a single Bi adatom on W(100) / r2SCAN+rVV10 (remark: the slab's magnetism may be an artefact) / nearest-neighbor W distance at the lowest-energy site 2.90 Å / adatom height at the lowest-energy site, relative to the outermost atom of the clean surface 1.78 Å / net Bader charge at the lowest-energy adsorption site -0.45 e / abs(ms) of the adatom from Hirshfeld partitioning, lowest-energy adsorption site 0.00 μ_B